Simulation summary

## Rb3Ag4Br9 (space group R-3m)
r2SCAN+rVV10 results
nearest-neighbour bond length d(Ag–Br): 2.69 angstrom
nearest-neighbour bond length d(Rb–Br): 3.46 angstrom

## BaLaNpO6 (space group P-31c)
r2SCAN results
nearest-neighbour bond length d(Np–O): 2.02 angstrom
nearest-neighbour bond length d(La–O): 2.41 angstrom
nearest-neighbour bond length d(Ba–O): 2.73 angstrom

## Ti4VZn (space group C2/m)
r2SCAN results
nearest-neighbour bond length d(Ti–V): 2.73 angstrom
nearest-neighbour bond length d(Ti–Zn): 2.76 angstrom

## VFe3Al2 (space group Cmmm)
r2SCAN results
nearest-neighbour bond length d(V–Fe): 2.45 angstrom
nearest-neighbour bond length d(Fe–Al): 2.48 angstrom

## C10H12N4O (space group P2/c)
r2SCAN+rVV10 results
nearest-neighbour bond length d(H–O): 0.99 angstrom
nearest-neighbour bond length d(H–N): 1.03 angstrom
nearest-neighbour bond length d(C–H): 1.08 angstrom
nearest-neighbour bond length d(C–N): 1.30 angstrom

## SrRhGa4 (space group Cmcm)
r2SCAN results
nearest-neighbour bond length d(Rh–Ga): 2.44 angstrom
smallest gallium–gallium separation d_min: 2.63 angstrom
nearest-neighbour bond length d(Sr–Ga): 3.09 angstrom

## RhTe5 (space group Cmmm)
r2SCAN+rVV10 results
nearest-neighbour bond length d(Rh–Te): 2.66 angstrom
smallest tellurium–tellurium separation d_min: 2.98 angstrom

## CmZnSbO (space group P4/nmm)
r2SCAN results
Cm–O nearest-neighbor distance: 2.35 angstrom
nearest-neighbour bond length d(Zn–Sb): 2.70 angstrom

## Ca2Ni3AuGe4 (space group P-4m2)
r2SCAN results
nearest-neighbour bond length d(Ni–Ge): 2.33 angstrom
nearest-neighbour bond length d(Au–Ge): 2.52 angstrom
nearest-neighbour bond length d(Ca–Ge): 3.13 angstrom

## Y4ScZn5 (space group P4/mmm)
r2SCAN results
nearest-neighbour bond length d(Sc–Zn): 2.90 angstrom
nearest-neighbour bond length d(Y–Zn): 3.07 angstrom

## Ti3Ni2Ga4 (space group C2/m)
r2SCAN results
nearest-neighbour bond length d(Ni–Ga): 2.36 angstrom
nearest-neighbour bond length d(Ti–Ga): 2.67 angstrom

## KCoSnO4 (space group P2/m)
r2SCAN+U results
nearest-neighbour bond length d(Co–O): 1.93 angstrom
nearest-neighbour bond length d(Sn–O): 2.07 angstrom
nearest-neighbour bond length d(K–O): 2.70 angstrom